First-principles data

compound	case	functional	remark	stable defect charge state q from VBM to CBM of Ge [e]
complex of H with a Ge dangling bond (three Ge neighbors) in the vicinity of the Ge(110)/GeO2 interface	0.9 Å into the Ge from interface 1	DFT (r2SCAN)	one site in one model; shallow levels aren't counted; a lower structure may be missing	0.00